Formula & Symmetry & System & Functional & Remark & Result \\
\hline
RhCuAl₂ & P4/mmm & -2% equibiaxial strain in (001) & GGA-PBE & - & density of states within about 0.2 eV of the Fermi level 0.291 states/eV per atom; mean Fermi velocity 7.313 10⁵ m/s; energy relative to the unstrained cell 5.726 meV/atom; mean in-plane stress, positive in tension -3.508 GPa \\
SbAlPAs & Pmm2 & - & PET-OMAD-S (machine-learned potential) & - & formation energy -0.05 eV per atom \\
Y₂InN₃ & C2/m & - & PBE0@PBE & - & theoretical band gap 3.32 eV \\
SrTiGeO₅ & P2₁/c & -1.2% equibiaxial strain in (001) & rigid-ion Morse (force field) & doubtful & energy relative to the unstrained cell 2.643 meV/atom; mean in-plane stress, positive in tension -2.725 GPa \\